{"formula": "NiAs-type AlAs", "xc": "PBEsol", "a-axis length [Å]": 3.745, "c [Å]": 5.926}
{"formula": "Ba3RuPd4Au4", "sg": "P2", "xc": "PBEsol", "heat of formation [eV atom⁻¹]": -0.38}
{"formula": "trigonal Sr2Zn6In", "sg": "P-3m1", "xc": "PBEsol", "electronic DOS in a window of about ±0.4 eV centered on the Fermi energy [states/eV per atom]": 0.446}
{"formula": "rhombohedral Sr5Ga9", "sg": "R-3m", "case": "K atom occupying a Sr lattice site (16-fold site), 1 in 10", "xc": "MACE-MPA-0 (machine-learned potential)", "substitution energy [eV]": 1.14}
{"formula": "tetragonal Zn5SSe2Te2", "sg": "I-4m2", "case": "(100) face, 6.1 Å film", "xc": "HSE06", "EA [eV]": 3.34}
{"formula": "Sr2GaSiN", "sg": "P21/m", "xc": "r²SCAN", "computed E_g [eV]": 0.26}
{"formula": "orthorhombic ScZr2Al3", "sg": "Imma", "xc": "OFR2", "remark": "doubtful: it includes the strain energy of another functional's geometry", "heat of formation [eV atom⁻¹]": -0.46}
{"formula": "tetragonal Zr3GeO8", "sg": "I-42m", "xc": "HSEsol", "computed largest energy gap near the Fermi level [eV]": 5.737, "computed energy gap between occupied and unoccupied states [eV]": 5.737}
{"formula": "trigonal MgHgTe2", "sg": "P3m1", "case": "Ag atom occupying a Mg lattice site, 1 in 9", "xc": "r²SCAN", "substitution energy [eV]": 2.46}
{"formula": "tetragonal WMo8", "sg": "I4/mmm", "case": "(101) face, 8.9 Å film", "xc": "HSE06", "work function φ [eV]": 3.83}
{"formula": "RbCl", "sg": "R3m", "case": "Sr substituting for Rb (site 1 of 2), 1 in 14", "xc": "PET-OMat-S (machine-learned potential)", "substitution energy [eV]": 0.10}
{"formula": "orthorhombic CuSiO3", "sg": "Pmma", "case": "Te atom occupying a Cu lattice site, 1 in 8", "xc": "DSH", "remark": "not the ground state", "computed energy gap between occupied and unoccupied states [eV]": 3.208, "total spin magnetic moment of the cell [Bohr magnetons]": 5, "largest local magnetic moment (spin contribution) [Bohr magnetons]": 0.889}
{"formula": "orthorhombic Zn2AlGa3Se4S4", "sg": "P222", "xc": "PBEsol", "speed of sound (shear waves, polycrystal) [km s⁻¹]": 2.609, "θ_D from elastic constants [K]": 309.3}
{"formula": "tetragonal Sr2MnRh4Sb3", "sg": "P-4m2", "case": "Bi atom occupying a Sb lattice site (4-fold site), 16.7% Bi", "xc": "mBEEF", "remark": "not the ground state", "electronic DOS in a window of about ±0.4 eV centered on the Fermi energy [states/eV per atom]": 0.615, "spin polarization near the Fermi level [%]": -3.49, "total spin magnetic moment of the cell [Bohr magnetons]": 8.718, "largest local magnetic moment (spin contribution) [Bohr magnetons]": 4.194}
{"formula": "monoclinic Sc2CrF8", "sg": "C2/m", "case": "(110) face, 5.1 Å film", "xc": "r²SCAN+rVV10", "E_vac − E_VBM [eV]": 5.87}
{"formula": "orthorhombic ZnIr2Pd5", "sg": "Imma", "xc": "r²SCAN", "D_calc [g/cm3]": 13.98, "nearest-neighbor distance averaged over all atoms [Å]": 2.700, "a-axis length [Å]": 7.757, "cell length b [Å]": 7.761, "c [Å]": 7.751, "mean Ir–neighbor distance (12 nearest neighbors) [Å]": 2.737}
{"formula": "cubic CaYAgAl", "sg": "F-43m", "case": "(110) face, 7.7 Å film", "xc": "r²SCAN", "surface energy [J m⁻²]": 0.94}
{"formula": "trigonal Ga3Al3N4As2", "sg": "P3m1", "case": "Ge atom occupying an Al lattice site (next to 3 N), 1 in 9", "xc": "HSE06", "electronic DOS in a window of about ±0.4 eV centered on the Fermi energy [states/eV per atom]": 0.065}
{"formula": "orthorhombic CdZn4S2Se3", "sg": "Imm2", "case": "(100) face, 7.9 Å film", "xc": "optPBE-vdW", "E_vac − E_VBM [eV]": 5.96}
{"formula": "ZrRh2", "case": "(100) film, about 11 Å thick, with Ru for the outermost Rh", "xc": "PBEsol", "electronic DOS in a window of about ±0.2 eV centered on the Fermi energy [states/eV per atom]": 0.893}
{"formula": "Sr6Au9Ag3Al10Cd2", "sg": "P1", "case": "middle pair", "xc": "PBEsol", "electronic DOS in a window of about ±0.4 eV centered on the Fermi energy [states/eV per atom]": 0.474, "pairwise interaction energy ΔE_int (positive = repulsive) [eV]": 0.099}
{"formula": "monoclinic K2Cd3SnP4", "sg": "Cm", "case": "(010) face, 8.6 Å film", "xc": "PET-MAD-S 1.6+D3(BJ) (machine-learned potential)", "surface energy [J m⁻²]": 0.69}
{"formula": "orthorhombic Cs3RbAu4O4", "sg": "Imm2", "xc": "r²SCAN", "G_Hill [GPa]": 10.73, "Hill-averaged Young's modulus [GPa]": 28.49, "energy of mixing ΔE_mix (reference states: RbAuO and CsAuO, both in space group I4/mmm) [meV/atom]": 5.008, "ν_VRH": 0.327, "aggregate compressional wave velocity V_P [km s⁻¹]": 2.439, "speed of sound (shear waves, polycrystal) [km s⁻¹]": 1.236}
{"formula": "Au8AgZn6", "case": "thin (0001)-oriented layer, about 11 Å thick (on the ordered crystal's own axes), with Pd for the outermost Au", "xc": "HSE06", "computed E_g [eV]": 0.00}